Simulation summary

TiPt2S3Se3 (Cm), -2.25% equibiaxial strain in (001); r²SCAN+D3(BJ); lowest optical phonon at the zone centre (negative if imaginary) -62.62 cm⁻¹
Pt3Al (Fm-3m), on the lattice of Cu3Al; rev-vdW-DF2; lowest optical phonon at the zone centre (negative if imaginary) 156.6 cm⁻¹